First-principles data

Sb at the Cu/TiN coincidence phase boundary with (111) planes facing each other and Ti-terminated TiN (areal solute density 1/0.66 nm⁻², commensurate 4:3 surface cells, θ = 30°, ε(TiN) = -2.4%, -2.4%) was studied in r²SCAN (remark: not checked against measurements; an idealized interface, with no sites tried inside the TiN), where its segregation energy from a substitutional site in bulk Cu (negative if bound) (most stable site) equals -0.52 eV.
Pt segregant at the Σ11 (113)[1-10] STGB in fcc Cu (one solute per 0.85 nm² of GB, occupying the Cu site that is most compressed) was studied in r²SCAN (remark: this method missed its lab check), where its segregation energy from a substitutional site in bulk Cu (negative if bound) equals 0.04 eV.
Within r²SCAN, Na at the coincidence interface between Cu(111) and bcc Ta(110) (substituted for Cu at a distance of 3.1 Å from the interface, solute areal density 1/(0.78 nm²), lattice-matched with 14:10 surface cells at a relative rotation of 10.2°, Ta lattice strained 3.1% and -2.7%) (remark: not checked against measurements; an idealized interface, with no sites tried inside the Ta) is found to have a segregation energy from a substitutional site in bulk Cu (negative if bound) of -0.23 eV.
Nb at the coincidence interface of Cu(111) with Ta-terminated WC-type TaN(0001) (substituting for Cu 1.1 Å from the interface plane, one solute atom per 0.66 nm², matched at 4:3 surface cells, rotated by 30°, TaN strained by -0.6% and -0.6%) was studied in r²SCAN (remark: not checked against measurements; an idealized interface, with no sites tried inside the TaN), where its segregation energy from a substitutional site in bulk Cu (negative if bound) equals -0.24 eV.
interfacial Ni in the Cu(111)/two-layer graphene coincidence supercell (substitution on the most compressed Cu site at one solute atom per 0.66 nm², 12:13 surface-cell supercell, twisted 16.1°, graphene strained by -1.5% and -1.5%) was studied in r2SCAN+rVV10 (remark: not checked against measurements; an idealized interface, with no sites tried inside the graphene), where its segregation energy from a substitutional site in bulk Cu (negative if bound) equals 0.02 eV.
Within r²SCAN, zirconium segregated at the Cu(111)∥Al-terminated wz-AlN(0001) coincidence interface (solute on the most open Cu site, one per 0.72 nm², 13:9 cell match, 13.9° rotation, AlN strain -2.2% and -2.2%) (remark: not checked against measurements; an idealized interface, with no sites tried inside the AlN) is found to have a segregation energy from a substitutional site in bulk Cu (negative if bound) of -0.07 eV.
interfacial Ag at coincident Cu(111)/W(110) (substituted for Cu at a distance of 3.1 Å from the interface, solute areal density 1/(1.11 nm²), lattice-matched with 10:8 surface cells at a relative rotation of 5.3°, W lattice strained -0.3% and -2.3%) was studied in r²SCAN (remark: not checked against measurements; an idealized interface, with no sites tried inside the W), where its segregation energy from a substitutional site in bulk Cu (negative if bound) equals -0.07 eV.
Within r²SCAN, Si at the coincidence interface of Cu(111) with Ti(0001) (substituting on the most open Cu site, one solute atom per 0.66 nm², matched at 4:3 surface cells, rotated by 30°, Ti strained by -0.6% and -0.6%) (remark: not checked against measurements; an idealized interface, with no sites tried inside the Ti) is found to have a segregation energy from a substitutional site in bulk Cu (negative if bound) of -0.23 eV.
interfacial Sb at coincident Cu(111)/Ru(0001) (substituted for Cu at a distance of 3.2 Å from the interface, solute areal density 1/(0.72 nm²), lattice-matched with 13:12 surface cells at a relative rotation of 16.1°, Ru lattice strained -2.7% and -2.7%) was studied in r²SCAN (remark: not checked against measurements; an idealized interface, with no sites tried inside the Ru), where its segregation energy from a substitutional site in bulk Cu (negative if bound) equals -0.04 eV.
Sb at the coincidence interface of Cu(111) with Ta-terminated trigonal Ta2N(0001) (substituting for Cu 3.2 Å from the interface plane, one solute atom per 0.72 nm², matched at 13:9 surface cells, rotated by 13.9°, Ta2N strained by -1.2% and -1.2%) was studied in r²SCAN (remark: not checked against measurements; an idealized interface, with no sites tried inside the Ta2N), where its segregation energy from a substitutional site in bulk Cu (negative if bound) equals -0.15 eV.
Sn at the coincidence interface of Cu(111) with two sheets of 2H-MoS2 (substituting for Cu 1.2 Å from the interface plane, one solute atom per 1.04 nm², matched at 19:12 surface cells, rotated by 6.6°, MoS2 strained by -0.2% and -0.2%) was studied in r2SCAN+rVV10 (remark: not checked against measurements; an idealized interface, with no sites tried inside the MoS2), where its segregation energy from a substitutional site in bulk Cu (negative if bound) equals 0.13 eV.